Simulation summary

LDA gives CsHO [Cmc21] (+3% biaxial strain in the (001) plane) (remark: without LO-TO splitting) a highest Γ-point phonon frequency of 2902 1/cm.